rock-salt aluminum phosphide in Fm-3m; HISS; volume 15.8 Å³ per atom